Computed values

## Co2PtNi3 (Amm2), (010) surface, 6.4 Å film
HSE06 hybrid DFT results
remark: doubtful: it includes the strain energy of another functional's geometry
surface energy σ: 1.70 J/m²

## cubic Y2O3 (Ia-3), Ba substituting for Y (site 1 of 2), 1 in 16
r2SCAN+rVV10 results
energy of substitution: 5.74 eV